| compound | space group | case | method | remark | surface energy per unit area [J/m²] |
|---|---|---|---|---|---|
| NiNbSi2 | P4/nmm | (100)-oriented surface, 8.9-Å-thick slab | TM | doubtful: it includes the strain energy of another functional's geometry | 2.78 |
| ScAsSe | Pnma | (001)-oriented surface, 13.6-Å-thick slab | PBEsol | - | 0.82 |
| Fe7Mn | I4/mmm | (100)-oriented surface, 5.9-Å-thick slab | r2SCAN | doubtful | 2.39 |
| InGaP2 | R-3m | (11-20) surface, 8.0 Å film | WC | doubtful: it includes the strain energy of another functional's geometry | 0.74 |
| NbCaO3 | Pnma | (001)-oriented surface, 5.5-Å-thick slab | HSE06 | doubtful: it includes the strain energy of another functional's geometry | 1.14 |
| Ba4GeBr4 | C2/m | (001)-oriented surface, 10.0-Å-thick slab | GAM | doubtful: it includes the strain energy of another functional's geometry | 0.11 |
| Mn2MgF6 | R-3 | (10-11)-oriented surface, 9.2-Å-thick slab | r2SCAN+rVV10 | - | 0.51 |
| In4AlPAs4 | I-4m2 | (100) surface, 4.2 Å film | PBEsol | - | 0.52 |
| BaBi2O6 | Fddd | (010) surface, 4.0 Å film | r2SCAN+rVV10 | - | 0.84 |
| CoAsO4 | Imma | (110)-oriented surface, 4.0-Å-thick slab | r2SCAN | - | 0.69 |
| La2BaO2 | I4/mmm | (101)-oriented surface, 8.1-Å-thick slab | r2SCAN | - | 0.55 |
| Al8Au | I4/mmm | (110)-oriented surface, 12.0-Å-thick slab | r2SCAN | doubtful: it includes the strain energy of another functional's geometry | 1.07 |
| SnNiPd | P21/m | (100)-oriented surface, 7.7-Å-thick slab | PBEsol | - | 1.48 |
| Y3Pt | Pnma | (001) surface, 16.1 Å film | vdW-DF2 | doubtful: it includes the strain energy of another functional's geometry | 1.05 |
| NiMgO3 | Pnma | (100)-oriented surface, 5.1-Å-thick slab | PBEsol | - | 1.25 |
| Pd3IrAs8 | R-3 | (0001)-oriented surface, 3.5-Å-thick slab | PBEsol | doubtful: the cells may differ in a second way, such as a distortion that only some of them made, so their differences needn't come from the stated change | 0.85 |
| TiNi2 | P63/mmc | (10-10) surface, 12.2 Å film | LDA | doubtful: it includes the strain energy of another functional's geometry | 2.60 |
| ordered Ge0.75Si0.25C | Cm | (010)-oriented surface, 9.8-Å-thick slab | LDA | doubtful: it includes the strain energy of another functional's geometry | 1.10 |
| beta-tricalcium dinitride | - | (10-10)-oriented surface, 7.1-Å-thick slab | PBEsol | - | 0.87 |
| dittmarite-type KH2NiPO5 | - | (100)-oriented surface, 5.5-Å-thick slab | PBEsol | - | 0.43 |
| ZrVS4 | Pc | (010) surface, 18.1 Å film | r2SCAN | - | 0.82 |
| silver(I) selenate (Ag2SeO4) | Fddd | (001)-oriented surface, 12.5-Å-thick slab | r2SCAN | - | 0.37 |
| TaW2Mo8 | C2/m | (001) surface, 17.8 Å film | PBEsol | - | 3.61 |
| GaCsSe2 | C2/c | (001)-oriented surface, 11.3-Å-thick slab | HSE06 | - | 0.31 |
| Al3RuTi2 | P63/mmc | (10-10)-oriented surface, 13.2-Å-thick slab | PBEsol | - | 1.70 |
| SnPbCa2O6 | P21/c | (010)-oriented surface, 11.6-Å-thick slab | PBEsol | - | 1.16 |
| Na2KP | Pmmn | (010)-oriented surface, 16.0-Å-thick slab | vdW-DF3-opt2 | doubtful: it includes the strain energy of another functional's geometry | 0.36 |
| nickel metasilicate (NiSiO3) | C2/c | (001)-oriented surface, 4.9-Å-thick slab | optB88-vdW | doubtful: it includes the strain energy of another functional's geometry | 1.46 |
| PbYb | P4/mmm | (101)-oriented surface, 5.5-Å-thick slab | PET-OMat-S (machine-learned potential) | doubtful | 0.57 |
| TaZrSi | I4/mmm | (001)-oriented surface, 14.6-Å-thick slab | HSE06 | doubtful: it includes the strain energy of another functional's geometry | 1.93 |
| VMo2 | Cmcm | (010) surface, 19.5 Å film | PET-OMAD-S (machine-learned potential) | - | 3.03 |
| monoclinic manganese metagermanate | - | (001)-oriented surface, 7.7-Å-thick slab | r2SCAN | not the ground state | 1.25 |